{"compound": "CsAlTe2", "space_group": "C2/c", "method": "PET-OMat-S (machine-learned potential)", "shear modulus (Hill average) [GPa]": 4.31, "Young's modulus (Hill average) [GPa]": 11.23, "highest zone-centre vibration of the computed cell [cm⁻¹]": 349.8, "Poisson's ratio (Hill average)": 0.301, "longitudinal speed of sound in a polycrystal [km/s]": 1.963, "transverse speed of sound in a polycrystal [km/s]": 1.046}
{"compound": "tetragonal VOsPt2", "space_group": "#123", "method": "PET-OMat-S (machine-learned potential)", "shear modulus (Hill average) [GPa]": 149.7, "Young's modulus (Hill average) [GPa]": 379.2, "elastic constant C11 [GPa]": 414.3, "elastic constant C12 [GPa]": 214.3, "elastic constant C13 [GPa]": 187.7, "elastic constant C33 [GPa]": 433.5}
{"compound": "cubic YScF6", "space_group": "#225", "method": "PBEsol", "shear modulus (Hill average) [GPa]": 35.32, "Young's modulus (Hill average) [GPa]": 93.19, "elastic constant C11 [GPa]": 227.5, "elastic constant C12 [GPa]": 15.20, "elastic constant C44 [GPa]": 13.17}
{"compound": "KBaV2O6", "space_group": "Fm-3m", "method": "PET-OMat-S (machine-learned potential)", "shear modulus (Hill average) [GPa]": 106.8, "Young's modulus (Hill average) [GPa]": 261.9, "elastic constant C11 [GPa]": 284.8, "elastic constant C12 [GPa]": 96.61, "elastic constant C44 [GPa]": 116.2, "Poisson's ratio (Hill average)": 0.226}
{"compound": "triclinic ordered Ag2SnSTe0.5Se1.5", "space_group": "#1", "method": "PBEsol", "shear modulus (Hill average) [GPa]": 13.18, "Young's modulus (Hill average) [GPa]": 36.40, "highest zone-centre vibration of the computed cell [cm⁻¹]": 283.7, "energy of mixing from Ag2SnSSe2 and Ag2SnSTe2 in the Cmc21 structure [meV/atom]": 2.402, "Poisson's ratio (Hill average)": 0.380, "longitudinal speed of sound in a polycrystal [km/s]": 3.451}
{"compound": "orthorhombic InBPAs", "space_group": "#25", "method": "PET-OMAD-S (machine-learned potential)", "shear modulus (Hill average) [GPa]": 40.02, "Young's modulus (Hill average) [GPa]": 104.5, "Poisson's ratio (Hill average)": 0.305, "Vickers hardness (empirical estimate) [GPa]": 6.043, "longitudinal speed of sound in a polycrystal [km/s]": 5.257, "transverse speed of sound in a polycrystal [km/s]": 2.784}
{"compound": "monoclinic ordered Mo0.5W0.5Se3", "space_group": "#12", "method": "GFN1-xTB (tight binding)", "shear modulus (Hill average) [GPa]": 46.54, "Young's modulus (Hill average) [GPa]": 119.2, "highest zone-centre vibration of the computed cell [cm⁻¹]": 265.8, "energy of mixing from WSe3 and MoSe3 in the Im-3 structure [meV/atom]": -8.412, "Poisson's ratio (Hill average)": 0.280, "longitudinal speed of sound in a polycrystal [km/s]": 4.507}
{"compound": "monoclinic MgB2Se2S2", "space_group": "#8", "method": "PET-OMat-S+D3(BJ) (machine-learned potential)", "shear modulus (Hill average) [GPa]": 28.10, "Young's modulus (Hill average) [GPa]": 67.48, "highest zone-centre vibration of the computed cell [cm⁻¹]": 748.5, "energy of mixing from MgB2S4 and MgB2Se4 in the I4/m structure [meV/atom]": 5.215, "Poisson's ratio (Hill average)": 0.201, "longitudinal speed of sound in a polycrystal [km/s]": 4.603}
{"compound": "monoclinic yttrium niobate (YNbO4)", "space_group": "#13", "method": "PET-OMat-S (machine-learned potential)", "shear modulus (Hill average) [GPa]": 62.18, "Young's modulus (Hill average) [GPa]": 162.8, "energy relative to the I41/a structure [meV/atom]": 0.310, "Poisson's ratio (Hill average)": 0.309, "longitudinal speed of sound in a polycrystal [km/s]": 6.461, "transverse speed of sound in a polycrystal [km/s]": 3.396}
{"compound": "cubic Nb4Rh4BiSb3", "space_group": "#215", "method": "PET-OMat-S (machine-learned potential)", "shear modulus (Hill average) [GPa]": 30.70, "Young's modulus (Hill average) [GPa]": 85.57, "highest zone-centre vibration of the computed cell [cm⁻¹]": 213.0, "energy of mixing from NbRhSb and NbRhBi in the F-43m structure [meV/atom]": -0.362, "Poisson's ratio (Hill average)": 0.394, "longitudinal speed of sound in a polycrystal [km/s]": 4.363}
{"compound": "tetragonal CaMgTe2", "space_group": "#123", "method": "r2SCAN", "shear modulus (Hill average) [GPa]": 28.44, "Young's modulus (Hill average) [GPa]": 70.16, "highest zone-centre vibration of the computed cell [cm⁻¹]": 205.7, "energy of mixing from CaTe and MgTe in the Fm-3m structure [meV/atom]": 55.04, "Poisson's ratio (Hill average)": 0.233, "longitudinal speed of sound in a polycrystal [km/s]": 4.279}
{"compound": "tetragonal Ir3Ge", "space_group": "#140", "method": "PET-MAD-S 1.6 (machine-learned potential)", "shear modulus (Hill average) [GPa]": 108.2, "Young's modulus (Hill average) [GPa]": 283.8, "elastic constant C11 [GPa]": 398.6, "elastic constant C12 [GPa]": 168.5, "elastic constant C13 [GPa]": 171.2, "elastic constant C33 [GPa]": 443.6}
{"compound": "monoclinic Tl2SnZn2Te4", "space_group": "#12", "method": "PBEsol", "shear modulus (Hill average) [GPa]": 13.12, "Young's modulus (Hill average) [GPa]": 34.03, "Poisson's ratio (Hill average)": 0.297, "longitudinal speed of sound in a polycrystal [km/s]": 2.521, "transverse speed of sound in a polycrystal [km/s]": 1.355}
{"compound": "CuAl2-type Ta2Ni", "space_group": "#140", "method": "PET-OMAD-S (machine-learned potential)", "shear modulus (Hill average) [GPa]": 70.21, "Young's modulus (Hill average) [GPa]": 188.7, "elastic constant C11 [GPa]": 307.0, "elastic constant C12 [GPa]": 156.7, "elastic constant C13 [GPa]": 143.0, "elastic constant C33 [GPa]": 309.6}
{"compound": "monoclinic Ta2TiGeSi5", "space_group": "#5", "method": "PET-OMat-S (machine-learned potential)", "shear modulus (Hill average) [GPa]": 114.4, "Young's modulus (Hill average) [GPa]": 277.8, "Poisson's ratio (Hill average)": 0.214, "longitudinal speed of sound in a polycrystal [km/s]": 6.369, "transverse speed of sound in a polycrystal [km/s]": 3.842, "elastic Debye temperature [K]": 514.8}
{"compound": "monoclinic PdAuZn", "space_group": "#8", "method": "PET-OMat-S (machine-learned potential)", "shear modulus (Hill average) [GPa]": 37.06, "Young's modulus (Hill average) [GPa]": 101.8, "Poisson's ratio (Hill average)": 0.374, "longitudinal speed of sound in a polycrystal [km/s]": 3.769, "transverse speed of sound in a polycrystal [km/s]": 1.692, "elastic Debye temperature [K]": 226.6}
{"compound": "tetragonal Mo2WAl", "space_group": "#123", "method": "PET-OMAD-S (machine-learned potential)", "shear modulus (Hill average) [GPa]": 69.43, "Young's modulus (Hill average) [GPa]": 188.4, "elastic constant C11 [GPa]": 292.0, "elastic constant C12 [GPa]": 194.2, "elastic constant C13 [GPa]": 191.7, "elastic constant C33 [GPa]": 246.4}
{"compound": "monoclinic ordered Hg0.75Zn0.25S0.75Se0.25", "space_group": "#6", "method": "Stillinger-Weber (force field)", "shear modulus (Hill average) [GPa]": 24.53, "Young's modulus (Hill average) [GPa]": 65.68, "highest zone-centre vibration of the computed cell [cm⁻¹]": 414.8, "Poisson's ratio (Hill average)": 0.339, "longitudinal speed of sound in a polycrystal [km/s]": 3.751, "transverse speed of sound in a polycrystal [km/s]": 1.853}
{"compound": "PbSi4C5", "space_group": "I-4", "method": "PET-OMAD-S (machine-learned potential)", "shear modulus (Hill average) [GPa]": 139.5, "Young's modulus (Hill average) [GPa]": 335.4, "elastic constant C11 [GPa]": 339.7, "elastic constant C12 [GPa]": 98.28, "elastic constant C13 [GPa]": 124.0, "elastic constant C33 [GPa]": 315.8}
{"compound": "TiMoCu", "space_group": "P4/nmm", "method": "PET-MAD-S 1.6 (machine-learned potential)", "shear modulus (Hill average) [GPa]": 73.76, "Young's modulus (Hill average) [GPa]": 190.6, "elastic constant C11 [GPa]": 229.7, "elastic constant C12 [GPa]": 128.9, "elastic constant C13 [GPa]": 98.26, "elastic constant C33 [GPa]": 261.6}
{"compound": "orthorhombic YLuZrP3", "space_group": "#63", "method": "PET-OMat-S (machine-learned potential)", "shear modulus (Hill average) [GPa]": 64.82, "Young's modulus (Hill average) [GPa]": 159.3, "highest zone-centre vibration of the computed cell [cm⁻¹]": 322.7, "energy of mixing from Y2ZrP3 and Lu2ZrP3 in the I4/mmm structure [meV/atom]": 3.284, "Poisson's ratio (Hill average)": 0.229, "longitudinal speed of sound in a polycrystal [km/s]": 5.535}
{"compound": "MgTa3B8", "space_group": "P6/mmm", "method": "SevenNet-0 (machine-learned potential)", "shear modulus (Hill average) [GPa]": 77.35, "Young's modulus (Hill average) [GPa]": 212.4, "elastic constant C11 [GPa]": 438.6, "elastic constant C12 [GPa]": 226.3, "elastic constant C13 [GPa]": 199.0, "elastic constant C33 [GPa]": 391.7}
{"compound": "monoclinic BaSrAg2Se3", "space_group": "#8", "method": "SevenNet-0 (machine-learned potential)", "shear modulus (Hill average) [GPa]": 13.37, "Young's modulus (Hill average) [GPa]": 35.75, "highest zone-centre vibration of the computed cell [cm⁻¹]": 150.4, "energy of mixing from Ba2Ag2Se3 and Sr2Ag2Se3 in the C2/m structure [meV/atom]": 7.073, "Poisson's ratio (Hill average)": 0.337, "longitudinal speed of sound in a polycrystal [km/s]": 3.069}
{"compound": "trigonal Cs3ClBr2", "space_group": "#164", "method": "PBEsol", "shear modulus (Hill average) [GPa]": 6.02, "Young's modulus (Hill average) [GPa]": 15.69, "elastic constant C11 [GPa]": 20.92, "elastic constant C12 [GPa]": 7.71, "elastic constant C13 [GPa]": 11.09}